{"formula": "Hf15B3C2N10", "sg": "Cm", "case": "far pair", "xc": "HSE12s", "remark": "doubtful: it includes the strain energy of another functional's geometry", "pair interaction energy E_int (negative values indicate attraction) [eV]": 0.039}
{"formula": "Pt9Ge5As", "sg": "Pm", "case": "close pair", "xc": "DFT-HSE06", "remark": "doubtful: it includes the strain energy of another functional's geometry", "pair interaction energy E_int (negative values indicate attraction) [eV]": 0.027}
{"formula": "GaAl11Cu2Ti2", "sg": "P1", "case": "distant dopant pair", "xc": "CHGNet 0.3.0 (machine-learned potential)", "remark": "doubtful: the cells may differ in a second way, such as a distortion that only some of them made, so their differences needn't come from the stated change", "pair interaction energy E_int (negative values indicate attraction) [eV]": -0.016}
{"formula": "Ta2W4PS9Se2", "sg": "P1", "case": "far pair", "xc": "HSE06+D3(BJ)", "remark": "doubtful: it includes the strain energy of another functional's geometry", "pair interaction energy E_int (negative values indicate attraction) [eV]": 0.036}
{"formula": "GaSc8B18", "sg": "R-3m", "case": "distant dopant pair", "xc": "DFT-HSE06", "remark": "doubtful: it includes the strain energy of another functional's geometry", "pair interaction energy E_int (negative values indicate attraction) [eV]": 0.153}
{"formula": "WSi5C5N", "sg": "P1", "case": "distant dopant pair", "xc": "DFT-HSE06", "remark": "doubtful: it includes the strain energy of another functional's geometry", "pair interaction energy E_int (negative values indicate attraction) [eV]": -0.129}
{"formula": "Pd3K3Rb3SiC5", "sg": "P3", "case": "distant dopant pair", "xc": "mBEEF", "remark": "doubtful: it includes the strain energy of another functional's geometry", "pair interaction energy E_int (negative values indicate attraction) [eV]": -0.562}
{"formula": "In3Sn2Mg19", "sg": "P1", "case": "distant dopant pair", "xc": "DFT (LDA)", "remark": "doubtful: it includes the strain energy of another functional's geometry", "pair interaction energy E_int (negative values indicate attraction) [eV]": -0.098}
{"formula": "CdZn8Se9", "sg": "Cm", "case": "small pair separation", "xc": "rVV10+U", "remark": "doubtful: it includes the strain energy of another functional's geometry", "pair interaction energy E_int (negative values indicate attraction) [eV]": 0.087}
{"formula": "Zn25Cd2", "sg": "P1", "case": "middle pair", "xc": "HSEsol", "remark": "doubtful: it includes the strain energy of another functional's geometry", "pair interaction energy E_int (negative values indicate attraction) [eV]": 0.021}
{"formula": "WHf11O3", "sg": "P-1", "case": "mid pair", "xc": "PET-MAD-S 1.6 (machine-learned potential)", "remark": "doubtful: the cell, or its vacuum, may be too small for this result", "pair interaction energy E_int (negative values indicate attraction) [eV]": 0.012}
{"formula": "Zn3Zr16Hf2N3", "sg": "P1", "case": "mid pair", "xc": "MACE-MPA-0 (machine-learned potential)", "pair interaction energy E_int (negative values indicate attraction) [eV]": -0.001}
{"formula": "CdIn5Al2Sb8", "sg": "I-4", "case": "far pair", "xc": "r²SCAN+rVV10+SOC", "remark": "doubtful: it includes the strain energy of another functional's geometry", "pair interaction energy E_int (negative values indicate attraction) [eV]": 0.166}
{"formula": "Ru8PbB9", "sg": "R3m", "case": "close pair", "xc": "HSE12+SOC", "remark": "doubtful: it includes the strain energy of another functional's geometry", "pair interaction energy E_int (negative values indicate attraction) [eV]": -3.721}
{"formula": "Re2Hf13Te10", "sg": "P1", "case": "small pair separation", "xc": "rVV10", "remark": "doubtful", "pair interaction energy E_int (negative values indicate attraction) [eV]": 1.356}
{"formula": "W2Ir2PO9", "sg": "Pm", "case": "mid pair", "xc": "DFT-HSE06", "remark": "doubtful: it includes the strain energy of another functional's geometry", "pair interaction energy E_int (negative values indicate attraction) [eV]": -1.083}